Be3SiB2 [I-42d] was studied in r2SCAN+rVV10, where its total magnetic moment per atom equals 0.0 Bohr magnetons per atom.
CaPtAu4 intermetallic [P63mc] was studied in r2SCAN meta-GGA, where its crystal density equals 14.69 g/cm^3, its ΔE vs. competing phases equals 66 meV per atom, its atomisation energy per atom equals 3.99 eV per atom and its Fermi-level density of states equals 0.26 per eV per atom.